Simulation summary

According to DD-RSH-CAM, Zn on Nb's site in B-Nb2O5 (C2/c) has a nearest-neighbour distance d$_{NN}$ of Zn (neighbour: O), charge +3 of 1.87 angstrom, a distance of the Zn atom from the lattice site, charge +3 of 1.29 angstrom, a nearest-neighbour distance d$_{NN}$ of Zn (neighbour: O), charge +2 of 1.89 angstrom, a distance of the Zn atom from the lattice site, charge +2 of 0.84 angstrom, a nearest-neighbour distance d$_{NN}$ of Zn (neighbour: O), charge +1 of 2.00 angstrom and a distance of the Zn atom from the lattice site, charge +1 of 0.40 angstrom.